Computed values

| Crystal | Method | Distance to the nearest Al atom (at the easiest hop's saddle) [Å] | Height above the clean surface's outermost atom (at the easiest hop's saddle) [Å] | Magnitude of its Hirshfeld spin moment (at the easiest hop's saddle) [μB] |
|---|---|---|---|---|
| single Ni atom adsorbed on Al(111) | r2SCAN+rVV10 | 2.24 | 1.48 | 0.00 |